Computed values

Q: What does r2SCAN on HSE06 geometries give for a vacancy of La in hexagonal La2O3 (space group P-3m1) (charge -2, spin 1/2, about Cs symmetry, nucleus: La with 7 O at 2.31 to 2.79 Å, 2.73 Å from the atom with the most spin, mean of 2 alike) (remark: this charge is never the stable one; the state is in doubt; the isotropic part lacks core polarization)?
A: The ¹³⁹La isotropic hyperfine coupling constant is -5.47 MHz and the anisotropic HF constant b of ¹³⁹La (defined by A∥ = a + 2b) is 6.22 MHz.